Calculated properties

With r2SCAN meta-GGA, we obtain for tin (Sn) [Cmmm, orthorhombic] a calculated energy gap of 0.00 eV. Measurements on Sn (α (gray tin)) find a band gap of 0.0 eV.
Calculations on KAsO2 [R-3m] with DFT (PBEsol) yield a calculated energy gap of 0.47 eV.
With DFT (PBE), we obtain for Hf3Zr4Ge [Pmm2, orthorhombic] (using the Hf3Zr4Sn cell parameters) a calculated energy gap of 0.00 eV.
With HSE06@PBE, we obtain for Hf3SnO8 [P-4m2, tetragonal] a calculated energy gap of 4.17 eV.
With HSE06@PBE, we obtain for GaAl2PAs2 [P3m1, trigonal] (uniaxially strained by +1% along [0001], zero transverse strain) a calculated energy gap of 1.91 eV.
With DFT (PBEsol), we obtain for BaEuSn2O6 [P4/mmm] a calculated energy gap of 0.00 eV.
Calculations on HfZrW2S8 [C2/m, monoclinic] with r2SCAN meta-GGA yield a calculated energy gap of 0.00 eV.
Calculations on YLiSi [P-62m, hexagonal] (using the YAgSi cell parameters) with PW91 yield a calculated energy gap of 0.00 eV.
Calculations on Fe2AsBr [P-6m2, hexagonal] (under an applied pressure of 15 GPa) with r2SCAN meta-GGA yield a calculated energy gap of 0.00 eV.
With WC+SOC, we obtain for Ti2HfMoC4 [C2/m, monoclinic] a calculated energy gap of 0.00 eV.
With optB88-vdW, we obtain for TaTiW2 [Pmmm, orthorhombic] a calculated energy gap of 0.00 eV.
With optB88-vdW, we obtain for ordered Sn0.125Si0.875C [R3m, rhombohedral] (under +3.6% shear between [0001] and [1-100]) a calculated energy gap of 0.81 eV.
Calculations on Mg2CdZnO4 [Pm, monoclinic] (-0.8% isotropic strain within the (001) plane) with DFT (PBEsol) yield a calculated energy gap of 1.16 eV.
With PBE0@PBE, we obtain for zinc oxide (ZnO) [F-43m, cubic] a calculated energy gap of 3.21 eV. In the lab, it shows a band gap of 3.27 eV (zinc blende).
With DFT (PBEsol), we obtain for NiPdGeSi [Pm, monoclinic] (-1% isotropic strain within the (100) plane) a calculated energy gap of 0.00 eV.
Calculations on zirconium carbide (ZrC) [F-43m, cubic] (using the SnC cell parameters) with r2SCAN0 yield a calculated energy gap of 1.64 eV.
With GFN1-xTB (tight binding), we obtain for Mo3ReS8 [Imm2, orthorhombic] (+2% isotropic strain within the (010) plane) a calculated energy gap of 0.00 eV.
Calculations on BeBr2 [Ibam] with HSE06@PBE yield a calculated energy gap of 6.53 eV.
With WC, we obtain for marcasite-type iron diselenide [Pnnm, orthorhombic] (-1% isotropic strain within the (010) plane) a calculated energy gap of 0.28 eV. Experiment gives unstrained FeSe2 (Pnnm) a band gap of 0.9 eV.
With SCAN, we obtain for Co2GeSi [Pmn21] a calculated energy gap of 0.00 eV.
Calculations on ZrS3 [P21/m] (+2% biaxial strain in the (001) plane, other dimensions held) with HSE06@PBE yield a calculated energy gap of 2.28 eV. Experimentally, unstrained ZrS3 (ZrSe3 type, P21/m) has an optical gap of 2.2 eV (optical absorption).
With r2SCAN meta-GGA, we obtain for MoReS4 [Pm, monoclinic] a calculated energy gap of 0.00 eV.
With HSE06@PBE, we obtain for sulfur (S) [P3221, trigonal] a calculated energy gap of 2.95 eV. Measurements on S (orthorhombic, Fddd) find a band gap of 2.6 eV.
With DFT (PBEsol), we obtain for Ga2AlAs3 [Imm2, orthorhombic] (remark: doubtful) a calculated energy gap of 0.89 eV.